Calculated properties

compound	symmetry	case	method	remark	result
Pt<sub>2</sub>Al<sub>3</sub>	P-3m1, trigonal	aluminum-on-platinum-site plus platinum monovacancy pair	PBEsol	not checked against measurements	complex binding energy for Pt vacancy and Al on Pt's site (positive = bound) 0.17 eV
amorphous InZnO_x (In/Zn = 1/3)	-	O atom (bonded to 1 In and 3 Zn; 2.84 Å from the defect) at interstitial H (charge +1; as a hydroxyl; nearest metals Zn at 2.4 Å, Zn at 2.4 Å, Zn at 2.4 Å, In at 2.5 Å and In at 2.7 Å)	r2SCAN	such values missed their lab check; a learned potential made the glass	¹⁷O NMR quadrupolar coupling parameter C_Q 1.88 MHz; quadrupolar asymmetry parameter η<sub>Q</sub> 0.26